Simulation summary

- 6-atom Ti cluster on CH$_{3}$-terminated Si(111), with one CH$_{3}$ per top-layer Si atom: r2SCAN+rVV10 (remark: this method missed its lab check; reactions weren't searched for, so a lower one may exist) energy of a form that breaks surface bonds, relative to the lowest intact form -7.90 eV
- Al-doped wurtzite CdS (P6₃mc) with Al on 2.78% of the Cd sites (5.5×10²⁰ cm⁻³), periodic dopant array, charge state q = 0, cell fixed to the undoped r2SCAN+rVV10 lattice, no SOC: TASK on r2SCAN geometries (remark: the same calculation in HSE06 missed its lab check) Fermi level above the valence band edge 3.553 eV, rise of the absorption edge 0.914 eV, optical effective mass of the electrons 0.400 m_e, unscreened plasma energy 1.38 eV
- P21/c-phase Hf$_{0.5}$Zr$_{0.5}$O$_{2}$ with 3.12% of the cation sites taken by La and 1.56% of the anion sites taken by H, fully relaxed Zr$_{16}$Hf$_{15}$LaO$_{63}$H supercell, one special quasi-random structure: r2SCAN+rVV10 (remark: not checked against measurements) mean optical permittivity 4.75
- trigonal LiNbO$_{3}$, vanadium on the lithium site: DFT-HSE06 (remark: a further charge may be stable; this method missed its lab check) highest stable charge 4 e, lowest stable charge -2 e
- beta-Si$_{3}$N$_{4}$, iridium interstitial, charge +2, spin 1/2, about Ci symmetry, nucleus: Si with 4 N at 1.70 to 1.78 Å, 2.84 Å from the atom with the most spin, mean of 2 alike: DFT-HSE06 net spin on the atom (in its Voronoi cell) -0.001 electrons, net p spin on the atom (in its PAW sphere) -0.001 electrons
- P on C's site with added H near the interface of SiO2 on the polar faces of 4H-SiC, 3.8 Å into the 4H-SiC from interface 1, the Si face, (0001), of 4H-SiC against SiO2: DFT-HSE06 (remark: one site in one model; this method missed its lab check) isotropic H-1 hyperfine coupling of the atom with the most spin (charge state +1) 778.7 MHz
- MgO in Fm-3m, Cu on Mg's site, net spin 1 μB at charge 0 and 0 μB at charge -1: HISS (remark: such barriers missed their lab check, and real ones can be far lower) classical capture barrier from the configuration-coordinate curves (electron capture at charge 0) 0.61 eV, Marcus capture barrier (electron capture at charge 0) 0.61 eV, Marcus capture barrier (hole capture at charge -1) 1.36 eV
- GaN, pair made of arsenic on the nitrogen site and calcium on the gallium site, charge +2, spin 1/2, about C1 symmetry, nucleus: N with 1 As at 1.88 Å, 2 Ga at 1.95 to 1.96 Å and 1 Ca at 2.22 Å, 1.88 Å from the atom with the most spin: DD-PBE0 on HSE06 geometries isotropic ¹⁴N hyperfine coupling a 3.87 MHz, axial ¹⁴N hyperfine coupling b (A∥ = a + 2b) 5.76 MHz, quadrupole coupling eQVzz/h of ¹⁴N 3.81 MHz, net spin on the atom (in its Voronoi cell) 0.100 electrons
- amorphous Al$_{2}$O$_{3}$ with an amorphous ZrO$_{2}$ overlayer, O atom (bonded to 3 Al at 1.73 to 1.88 Å; 1.8 Å from the defect's centre; 4.8 Å into the amorphous Al2O3 from the interface) at an O vacancy (charge +2; 4.2 Å into the amorphous Al2O3 from the interface) in a stack: r2SCAN ΔSCF on HSE06 geometries (remark: atoms' shifts narrowly missed their lab check; one small model of the interface; includes a wider rearrangement of the stack; includes this model's interface dipole) core-level O 1s binding-energy shift (relative to the mean line inside the amorphous ZrO2 without the defect) 1.47 eV
- interstitial H in amorphous In2O3 (in cells of 150 atoms): DFT-HSE06 (remark: a learned potential made the glass; probably too shallow; leaves out levels buried in the valence band) standard deviation over sites of the filled Kohn-Sham level of H (charge -1) 0.19 eV
- SiH$_{2}$I adsorbate on Si-terminated Mo$_{3}$Si(110) bearing 8.9 Cl atoms nm⁻², slab area 1.35 × 10⁻¹⁴ cm² per cell: optB88-vdW//rev-vdW-DF2 (remark: the same calculation in rev-vdW-DF2 missed its lab check on clean surfaces; the layer rearranges into a higher form than its reference, and a lower one may exist) formation energy (against SiH4(g), HI(g) and H2(g)) -0.19 eV
- a-InGaO (In:Ga = 1:5), Ga atom (bonded to 4 O; 2.90 Å from the defect) at an O vacancy (charge +2; the missing O was bonded to 1 In and 2 Ga; nearest metals Ga at 2.2 Å, In at 2.3 Å, Ga at 2.7 Å, Ga at 2.9 Å and Ga at 3.3 Å): HSE06 on r2SCAN geometries (remark: such values missed their lab check; a learned potential made the glass) quadrupole coupling C_Q of ⁷¹Ga 28.9 MHz